Computed values

## CdB14As4P12 (P-42m)
GGA-PBEsol results
V/N: 13.1 Å³/atom

## Y7ThN8 (P4332)
r²SCAN results
net magnetic moment μ: 0.00 μB per atom

## ScNi4Zn (F-43m)
r²SCAN results
average energy of a set of vacancies: 1.73 eV

## Sr3Sn (Pnma)
r²SCAN results
largest atomic magnetic moment: 0.08 μB
magnetisation μ0M: 0.00 T
ferromagnetic stabilization energy relative to the lowest competing magnetic order: -30 meV per magnetic atom